Calculated properties

Within r2SCAN, the complex formed by a boron atom occupying a gallium lattice site and beryllium in an interstitial position in GaN (charge +2, Cs symmetry, local vibrational mode: the 11th highest of 13, in a phonon gap) is found to have an angle between the c axis and the displacement of the defect B atom of 85 degrees.